Simulation summary

NbSiC2(11-20) slab [R3m, No. 160], 8.0 Å thick film by DFT-PBE → average nearest-neighbor distance 1.913 Å, film thickness (nucleus to nucleus) 6.526 Å, shortest interatomic contact 1.821 Å
NiSi, (001)-oriented slab, around 11 angstroms thick, outermost nickel swapped out for palladium by DFT-PBEsol → average nearest-neighbor distance 2.277 Å, z_max − z_min of the atomic positions 10.05 Å, substituent–host NN distance in the slab 2.404 Å
vacancy-ordered double perovskite Cs2ZrI6(111) slab, 13.3 Å thick film by DFT-PBEsol → average nearest-neighbor distance 3.095 Å, film thickness (nucleus to nucleus) 9.980 Å, shortest interatomic contact 2.834 Å
ScVAl2(110) slab [Pmmm, No. 47], 9.1 Å thick film by DFT-PBEsol → average nearest-neighbor distance 2.620 Å, film thickness (nucleus to nucleus) 7.507 Å, shortest interatomic contact 2.422 Å
Al2CTe [R3m], (11-20) surface, 10.8 Å film by DFT-PBEsol → average nearest-neighbor distance 2.105 Å, film thickness (nucleus to nucleus) 10.37 Å, shortest interatomic contact 1.856 Å
bcc Fe [Im-3m], (111) surface, 8.1 Å film by DFT-PBEsol → average nearest-neighbor distance 2.351 Å, film thickness (nucleus to nucleus) 7.050 Å, shortest interatomic contact 2.321 Å
ZrNi4As2(001) slab [P42/mnm, No. 136], 7.4 Å thick film by DFT-PBEsol → average nearest-neighbor distance 2.369 Å, film thickness (nucleus to nucleus) 5.918 Å, shortest interatomic contact 2.283 Å
CuO(101) slab [P42/mmc, No. 131], 10.2 Å thick film by DFT-PBE → average nearest-neighbor distance 1.899 Å, film thickness (nucleus to nucleus) 8.766 Å, shortest interatomic contact 1.846 Å
InGaP2(11-20) slab [P3m1, No. 156], 6.0 Å thick film by DFT-PBEsol → average nearest-neighbor distance 2.380 Å, film thickness (nucleus to nucleus) 4.547 Å, shortest interatomic contact 2.302 Å
body-centered cubic K(110) slab, 14.9 Å thick film by DFT-PBE → average nearest-neighbor distance 4.521 Å, film thickness (nucleus to nucleus) 11.10 Å, shortest interatomic contact 4.521 Å
Bi2Sb2STe5 [Cm], (010) surface, 6.4 Å film by DFT-PBEsol → average nearest-neighbor distance 2.796 Å, film thickness (nucleus to nucleus) 5.972 Å, shortest interatomic contact 2.483 Å
15R-ZnS(11-20) slab, 7.6 Å thick film by DFT-PBEsol → average nearest-neighbor distance 2.262 Å, film thickness (nucleus to nucleus) 6.038 Å, shortest interatomic contact 2.237 Å